At the DFT-r2SCAN level, Li4NCl (space group R-3m, No. 166) shows a high-frequency dielectric constant ε_∞ of 3.68, an ionic dielectric constant ε_ion of 5.28, a refraction index of 1.92, a refractive index anisotropy (Δn) of 0.010, an optical reflectivity at photon energies below E_g of 0.099 and a clamped-ion polarisability of 8.42 Å³ per formula unit.

According to HSE06 + SOC, holes in AgPSe3F6 (space group C2/m) has a S (300 K, doping 1e+18 cm⁻³) of 634 uV/K, a S (300 K, doping 1e+19 cm⁻³) of 437 uV/K, a S (300 K, doping 1e+20 cm⁻³) of 246 uV/K and a S (300 K, doping 1e+21 cm⁻³) of 87 uV/K.